At the DFT (r2SCAN) level, Ir_Al in GaAl7N8 in Cm (atomically ordered alloy, substitution at the 4b Wyckoff site, 4 neighbouring N atoms, average site–N distance 1.89 Å) shows a r_min(Ir–N), charge state q = -1 of 2.11 Å, an iridium displacement from the lattice site in the -1 charge state of 0.16 Å, a r_min(Ir–N), charge state q = -3 of 2.10 Å and an iridium displacement from the lattice site in the -3 charge state of 0.60 Å.